Task: estimate the MACE-MPA-0 (machine-learned potential) result for the neutral H interstitial in ScFe5Ga7 in Imm2 (26-atom cell, from the pure elements).
Answer: E_form 0.14 eV

Q: What does HSE06 hybrid DFT give for the neutral H interstitial in SrTcO3 in Imma (30-atom cell, from the pure elements) (remark: doubtful: it includes the strain energy of another functional's geometry)?
A: The E_form is 0.58 eV.

Task: estimate the r2SCAN meta-GGA result for the (11-20) facet of beta-ditantalum nitride (10.5 Å film).
Answer: electron work function 3.89 eV

Task: estimate the HISS result for a 2D sheet of phosphonium bromide (PH4Br) in P4/nmm (3 layers).
Answer: ionization potential (IP) 8.25 eV

Q: What does DFT (PBEsol) give for a neutral Ge vacancy (site 1 of 2) in ZrGe5N8 in I-4 (28-atom cell)?
A: The total spin magnetic moment of the cell is 4 μB and the largest atomic spin magnetic moment is 0.611 μB.

Q: What does HSE06 hybrid DFT give for the (001) facet of Cu2InSn in Pmmn (21.3 Å film)?
A: The computed energy gap is 0.00 eV.

Q: What does MS2 give for Mg2CdHgZn4Te8 in Amm2 (remark: doubtful: it includes the strain energy of another functional's geometry)?
A: The ΔE_mix vs. I-42m MgCdZn2Te4 and I-42m MgHgZn2Te4 is 0.067 meV atom⁻¹.

Q: What does r2SCAN meta-GGA give for SrMg2Y in P4/mmm?
A: The V/N is 32.0 Å³ per atom.

Task: estimate the r2SCAN+rVV10 result for Pb on the Al site in Zn2AlNO2 in Cmc21 (1 in 6).
Answer: computed maximum bandgap in the neighbourhood of the Fermi energy 0.829 eV and computed gap between the highest occupied and lowest unoccupied levels 0.000 eV

Task: estimate the GW (G₀W₀@r2SCAN) result for a neutral Se interstitial in Pb8S5Se3 in Pmm2 (32-atom cell).
Answer: computed maximum bandgap in the neighbourhood of the Fermi energy 0.642 eV and computed gap between the highest occupied and lowest unoccupied levels 0.642 eV

Q: What does HSE06 hybrid DFT give for Rh3Pt in P63/mmc?
A: The electronic DOS in a window of about ±0.4 eV centered on the Fermi energy is 1.466 states/eV per atom.

Q: What does r2SCAN meta-GGA give for I on the Se site in W3Se2Te4 in P-6m2 (1 in 8) (remark: doubtful)?
A: The total spin magnetic moment of the cell is 0.125 μB and the largest atomic spin magnetic moment is 0.039 μB.

Q: What does HSE06+BSE give for the (11-20) facet of potassium hydrosulfide (KHS) in R3m (4.9 Å film)?
A: The Eb^exc of the direct-exciton ground state is 2.089 eV and the energy of the lowest optically active exciton is 2.104 eV.

Task: estimate the MS-B86bl result for the (001) surface of Ti2ZnN in Cmcm (4.1 Å film).
Answer: electronic DOS in a window of about ±0.2 eV centered on the Fermi energy 0.717 states/eV per atom

Task: estimate the DFT (PBEsol) result for a neutral vacancy on the Si sublattice (site 6 of 9) in ordered Sn0.3125Ge0.125Si0.5625 in P1 (32-atom cell, from the pure elements) (remark: doubtful).
Answer: E_form 1.41 eV

Q: What does r2SCAN0 give for O on the S site in Sb4SSeTe4 in R3m (1 in 4)?
A: The computed maximum bandgap in the neighbourhood of the Fermi energy is 0.758 eV and the computed gap between the highest occupied and lowest unoccupied levels is 0.758 eV.